Ba3NF3 in P21/m, Eu on Ba's site, site 2e at 0.08 0.25 0.37, in equilibrium with the phases into which the crystal would decompose | r2SCAN with HSE06 band edges | E_form (EF at midgap): 0.62 eV
Ba4MgSi2N6 in Fddd, P on Si's site, in the growth that favours it most | r2SCAN with HSE06 band edges | E_form (EF at midgap): -0.33 eV